First-principles data

* rhombohedral antimony triiodide in R3̄, #148, (101̄4) surface plane, top layer a half layer of I, then SbI₂, from the bulk band edges: r2SCAN+rVV10 ionization potential 6.14 eV
* TaVO₅ (tantalum vanadium oxide) in Pnma, #62, (011) surface plane, top layer O, then a half layer of O and V, from the bulk band edges: r2SCAN ionization potential 9.39 eV
* VRuAs (vanadium ruthenium arsenide) in F4̄3m, #216, (111) surface plane, top layer As, then Ru, from the bulk band edges: HSE06 ionization potential 5.42 eV
* LiSr₄Si₄N₈F in P4nc, #104, (100) surface plane, top layer SrSi, then N, from the bulk band edges: r2SCAN ionization potential 2.95 eV